{"formula": "ordered ZnSe₀.₂₅S₀.₇₅", "sg": "P4̄3m", "case": "Mo_Zn defect, chemically ordered alloy", "xc": "DD-RSH-CAM", "r_min(Mo–S), charge state q = +2 [Å]": 2.30, "off-centre displacement of the Mo atom at charge +2 [Å]": 0.02, "r_min(Mo–S), charge state q = +1 [Å]": 2.37, "off-centre displacement of the Mo atom at charge +1 [Å]": 0.22, "r_min(Mo–S), charge state q = 0 [Å]": 2.41, "off-centre displacement of the Mo atom at charge 0 [Å]": 0.28}